1. AlI3 adsorbed on Al-terminated γ-TiAl(110) precovered with 4.4 N(CH3)2 per nm², 1.37 nm² cell: rev-vdW-DF2 (remark: this method missed its lab check on clean surfaces; the surface itself rearranges; the layer rearranges into a higher form than its reference, and a lower one may exist) binding energy to the surface (negative if bound) -0.79 eV
2. InGaZnO4 (P2/m), S on O's site, Ga and Zn ordered in rows, charge 0, Cs symmetry, atom: the defect's S, with 1 Ga and 3 In as neighbours: PBEsol at r²SCAN's lattice (remark: the structure may be metastable in r2SCAN) ω_E (stiffest axis, all other atoms clamped) 434 cm^-1
3. the aqueous oxidation of the Si-Ge bond of SiH2(GeH3)-GeH3 (a cluster model of SiGe) by H2O2, 4 further explicit waters, etchant at 1 mol/L, an alternative to the lowest path found, multistep oxidation: r²SCAN-D4/SMD//B3LYP-D4 (remark: this method missed its lab check; ωB97M-V's barriers for Ge and SiGe are far above those from measured etch rates) Gibbs free energy barrier at 25 °C (largest rise from the reactants or any preceding minimum) 91.9 kJ mol⁻¹
4. amorphous Ga-Zn-O with Ga:Zn = 2:1, O atom (neighbours Ga at 1.83 Å (which has 4 O), Ga at 1.86 Å (4 O), Zn at 1.89 Å (4 O)), no defects, quench #5, broadening = 1 eV, energy calibrated to expt. ZnO peak: r²SCAN with a full core hole (remark: not checked against measurements; a learned potential made the glass) oxygen K-edge photoabsorption cross section at peak 1 of 3 1.33 Mb, O K-edge XAS peak cross-section (peak 2 of 3) 1.28 Mb, O K-edge XANES intensity at the top of peak 3 of 3 (as a cross section) 0.46 Mb
5. adsorbate-free Ru (0001) facet, O atom (bonded to C and Hf, and to Ru of the surface; one of 3 alike) of intact adsorbed Hf(OtBu)4, at a coverage of 0.63/nm²: r²SCAN ΔSCF on r²SCAN+rVV10 geometries (remark: not checked against measurements) core-level O 1s binding-energy shift (relative to O bonded to C and Hf in gaseous Hf(OtBu)4, after adding the adsorbate-free surface's work function) -0.30 eV, initial-state part of the O 1s shift (relative to O bonded to C and Hf in gaseous Hf(OtBu)4, after adding the adsorbate-free surface's work function) 1.98 eV, final-state (screening) part of the O 1s shift (relative to O bonded to C and Hf in gaseous Hf(OtBu)4, after adding the adsorbate-free surface's work function) -2.28 eV
6. zinc-blende ZnSe (F-43m), Sn on Zn's site, charge 0: r2SCAN mean Bader charge on 4 Se atoms at 2.8 Å from the defect centre -0.83 e, mean Bader charge on 3 Zn atoms at 4.0 Å from the defect centre 0.80 e, mean Bader charge on 8 Zn atoms at 4.1 Å from the defect centre 0.80 e, mean Bader charge on 3 Se atoms at 4.6 Å from the defect centre -0.80 e, Bader effective charge of an individual Se atom at a distance of 4.7 Å from the defect center -0.80 e
7. luzonite-type AlGa3As4, substitutional chromium on the aluminum site (CrAl), atomically ordered alloy: r2SCAN μ_Cr in the PAW sphere at defect charge state q = -1 3.25 Bohr magnetons, μ_Cr in the PAW sphere at defect charge state q = -2 3.50 Bohr magnetons
8. La2Si2O7 glass, reaction La-O + H2 → La-H + H-O of one molecule with one La-O bond, at one representative 2.43 Å La–O bond, attacked La coordinated by 8 O, leaving O by 1 Si and 2 La at 108° and 157° to that bond: r²SCAN+rVV10 (remark: barely checked against measurements; a learned potential made the glass; other bonds change too; probably about 0.2 eV too low, to judge by coupled cluster on molecules; the search is unsure in glasses with a metal; the attacked bond doesn't fully break) energy of the activated complex relative to the free gas and the bare glass 1.74 eV